compound & space group & method & remark & heat of formation [eV/atom] \\
\hline
ordered In$_{0.75}$Ga$_{0.25}$P & #6 & HSE06 & doubtful: it includes the strain energy of another functional's geometry & -0.36 \\
LaNiSb & #216 & LDA & - & -0.88 \\
Ge$_{3}$C & #166 & r2SCAN & - & 0.54 \\
Ba$_{2}$Ca$_{2}$As$_{2}$O & #139 & PBEsol & - & -1.76 \\
Sc$_{2}$Rh$_{3}$In$_{2}$ & #166 & HSE06 & - & -0.95 \\
Y4InZn & P4/mmm & SevenNet-0 (machine-learned potential) & - & -0.32 \\
NbCoNiSi$_{2}$ & #119 & HSE06 & doubtful & -0.57 \\
IrRh$_{3}$In$_{4}$ & #229 & HSE06 & - & -0.55 \\